Simulation summary

| Compound | System | Theory | Remark | Concentration of defects at which the phonon thermal conductivity at room temperature falls by 10% [cm^-3] | Concentration of defects at which the phonon thermal conductivity at room temperature falls by 50% [cm^-3] |
|---|---|---|---|---|---|
| c-indium(III) oxide | Ca replacing In, C2-symmetric In site, charge +1, no free-carrier scattering | r2SCAN + T-matrix and Boltzmann transport | this method missed its lab check on dopants that give free carriers; the defect's scattering is probably a little low | 4.6e+19 | 7.6e+20 |